According to r²SCAN, a (100)-oriented surface of Ni2MnGa [I4/mmm] (film 7.5 angstroms in thickness) has a magnetic moment per atom of 1.19 Bohr magnetons per atom.